First-principles data

| Formula | Space group | Functional | Surface energy [J/m²] |
|---|---|---|---|
| MnTe2(0 1 0) surface | Pnnm | DFT (r2SCAN) | 0.33 |